AuV (P4/mmm) by PET-OMat-S (machine-learned potential) -> single-crystal elastic constant C44 95.39 GPa, ν_H 0.333, polycrystalline longitudinal elastic wave velocity v_l 4.111 km s⁻¹, isotropic aggregate V_S 2.059 km s⁻¹, Debye characteristic temperature from elastic data 274.8 K
GaRu2Ti (Fm-3m), on the lattice of TiCo2Ga by DFT-r2SCAN -> single-crystal elastic constant C44 172.7 GPa, ν_H 0.340, polycrystalline longitudinal elastic wave velocity v_l 7.465 km s⁻¹, isotropic aggregate V_S 3.676 km s⁻¹, Debye characteristic temperature from elastic data 534.4 K
NbW2Ge2 (P4/mbm) by SevenNet-l3i5 (machine-learned potential) -> single-crystal elastic constant C44 84.23 GPa, ν_H 0.351, polycrystalline longitudinal elastic wave velocity v_l 4.999 km s⁻¹, isotropic aggregate V_S 2.393 km s⁻¹, Debye characteristic temperature from elastic data 314.6 K
Mo2Cr4Nb (R-3m) by MACE-MPA-0 (machine-learned potential) -> single-crystal elastic constant C44 114.6 GPa, ν_H 0.353, polycrystalline longitudinal elastic wave velocity v_l 6.706 km s⁻¹, isotropic aggregate V_S 3.192 km s⁻¹, Debye characteristic temperature from elastic data 444.0 K